DFT results

Task: estimate the r2SCAN meta-GGA result for CsTi2As2O (P4/mmm, tetragonal).
Answer: surface energy of the lowest termination of the easiest face 0.23 J/m² and work function of the lowest termination of the easiest face 1.94 eV

Task: estimate the r2SCAN+rVV10 result for CsSc8Si2Te8 (P2/m).
Answer: surface energy of the lowest termination of the easiest face 0.24 J/m² and work function of the lowest termination of the easiest face 1.17 eV